First-principles data

formula & space group & case & method & result \\
\hline
BaCOSn & P3m1, #156 & - & rev-vdW-DF2 & lowest optical phonon frequency at Γ (imaginary shown as negative) 63.29 1/cm \\
BrHf2PSi2 & P4mm, #99 & - & PET-OMAD-S (machine-learned potential) & lowest optical phonon frequency at Γ (imaginary shown as negative) 98.50 1/cm \\
NiAs-type platinum monobismuthide & - & - & DFT-PBEsol & lowest optical phonon frequency at Γ (imaginary shown as negative) 69.59 1/cm \\
Bi2LiO7Sc & C2, #5 & - & DFT-PBE & lowest optical phonon frequency at Γ (imaginary shown as negative) 62.09 1/cm \\
ordered SrGa1.5Al2.5 & P2, #3 & - & PET-OMat-S (machine-learned potential) & lowest optical phonon frequency at Γ (imaginary shown as negative) 52.17 1/cm \\
ordered Si0.5Ge0.25Sn0.25 & P-4m2, #115 & +0.5% isotropic strain within the (110) plane & GFN1-xTB (tight binding) & lowest optical phonon frequency at Γ (imaginary shown as negative) 39.21 1/cm \\
Ag2AuLu4Pt & R-3m, #166 & - & PET-OMAD-S (machine-learned potential) & lowest optical phonon frequency at Γ (imaginary shown as negative) 42.72 1/cm \\
ZnGeN2 & P3m1 & - & revPBE+D3(BJ) & lowest optical phonon frequency at Γ (imaginary shown as negative) 121.7 1/cm \\
BLiSe2 & P3m1, #156 & +3% isotropic strain within the (0001) plane & DFT (LDA) & lowest optical phonon frequency at Γ (imaginary shown as negative) 28.08 1/cm \\
AgNiSn2 & P-3m1, #164 & - & SevenNet-0 (machine-learned potential) & lowest optical phonon frequency at Γ (imaginary shown as negative) 95.50 1/cm \\
CoFeNiPt & P4/mmm, #123 & - & EAM (force field) & lowest optical phonon frequency at Γ (imaginary shown as negative) 94.73 1/cm \\
BiCa6Cl6P & P4/mmm, #123 & - & DFT-PBE & lowest optical phonon frequency at Γ (imaginary shown as negative) 44.73 1/cm; mean electronic dielectric constant ε_∞ 4.556; orientationally averaged refractive index in the long-wavelength limit 2.135 \\